compound, symmetry, functional, result
N6Zn, "P2_1/c, #14", r2SCAN+rVV10, electron effective mass along [100] 2.1 m_0; conduction-band effective mass normal to the (001) plane 16 m_0
HLiSe, "Ama2, #40", DFT (r2SCAN), effective electron mass in the b direction 0.39 m_0; electron effective mass m_e* along the c direction 0.42 m_0; electron effective mass along [100] 0.72 m_0
AuF6Rb2, "C2/m, #12", DFT (r2SCAN), electron effective mass along [100] 2.9 m_0; effective electron mass in the b direction 4.6 m_0
CeLi2PbSe4, "P2/m, #10", DFT (r2SCAN), effective electron mass in the b direction 6.9 m_0
BeS2Zn, "Cm, #8", DFT (r2SCAN), electron effective mass in a direction tilted 11 degrees from the perpendicular to the ab plane 0.34 m_0; effective electron mass in the b direction 0.47 m_0; electron effective mass in a direction tilted 11 degrees from the a axis 0.50 m_0
CaClO4Re, "C2/m, #12", DFT (r2SCAN), effective electron mass in the b direction 3.9 m_0; electron effective mass perpendicular to the bc plane 6.1 m_0; electron effective mass m_e* along the c direction 10 m_0
CsK5I6, C2/m, r2SCAN+rVV10, m_e* (8° from [101]) 0.34 m_0; m_e* perpendicular to that axis 0.35 m_0
Ag5F6Li, "C2/m, #12", DFT (r2SCAN), electron mass in a direction 13° away from the perpendicular to the b–c plane 0.45 m_0; effective electron mass in the b direction 0.48 m_0; m_e* (13° from [001]) 0.51 m_0